DFT results

formula; theory; remark; energy of a form that breaks surface bonds, relative to the lowest intact form [eV]
cluster of 3 Ta atoms on the clean β-Mo2N(001) surface; PBEsol; "the same calculation in r2SCAN+rVV10 missed its lab check; reactions weren't searched for, so a lower one may exist"; -0.96
2-atom copper cluster adsorbed on the (2×1)-reconstructed Si(100) surface passivated by one NH2 and one H per dimer, with all NH2 aligned on one side of the row; r²SCAN+rVV10; "this method missed its lab check; reactions weren't searched for, so a lower one may exist"; -0.81
TiC(100)-supported Ir_5 cluster (bare support); r²SCAN+rVV10; "this method missed its lab check; reactions weren't searched for, so a lower one may exist"; -0.41
Mo_4/c-TaN(100) (clean surface, distorted cubic substrate); PBEsol; "a soft, vacancy-free slab, unlike the real crystal; the same calculation in r2SCAN+rVV10 missed its lab check; reactions weren't searched for, so a lower one may exist"; -0.50
a 4-atom Rh cluster on Ru(0001), with a quarter layer of O in hcp hollows (2×2); r²SCAN+rVV10; "the slab's magnetism may be an artefact; this method missed its lab check; reactions weren't searched for, so a lower one may exist"; -0.92
Al_5/1T-PtSe2 (monolayer); r²SCAN+rVV10; "this method missed its lab check; reactions weren't searched for, so a lower one may exist"; -6.34
2-atom Ir cluster on TiN(111) terminated by a complete O layer at the positions of the next N layer; r²SCAN+rVV10; "an idealized termination; this method missed its lab check; reactions weren't searched for, so a lower one may exist"; -1.37
6-atom Pt nucleus on a Cu(100) substrate; r²SCAN+rVV10; "this method missed its lab check; reactions weren't searched for, so a lower one may exist"; -0.58
Pt_2 on bare β-Mo2N-type tetragonal W2N(001); PBEsol; "the surface is metastable, as it has a lower form; the same calculation in r2SCAN+rVV10 missed its lab check; reactions weren't searched for, so a lower one may exist"; -1.39
4-atom Ir cluster on α-cristobalite SiO2(101) with 4.9 F per 100 Å²; r²SCAN+rVV10; "this method missed its lab check; reactions weren't searched for, so a lower one may exist"; -0.78
W5 cluster adsorbed on monolayer WS2; r²SCAN+rVV10; "this method missed its lab check; reactions weren't searched for, so a lower one may exist"; -1.59
6-atom W nanocluster on bare Si-Co-Si-terminated CoSi2(111); r²SCAN+rVV10; "this method missed its lab check; reactions weren't searched for, so a lower one may exist"; -0.71
5-atom Mo cluster on bare Si0.5Ge0.5(100), with buckled dimers (p(2×2)); r²SCAN+rVV10; "this method missed its lab check; reactions weren't searched for, so a lower one may exist"; -1.36
Ti2 cluster adsorbed on monolayer MoS2; r²SCAN+rVV10; "this method missed its lab check; reactions weren't searched for, so a lower one may exist"; -2.65